Computed values

compound  symmetry  functional  density of states N(E) averaged over approximately EF ± 0.2 eV [states/eV per atom]
AgZn5  P4/mmm, No. 123  r2SCAN  0.291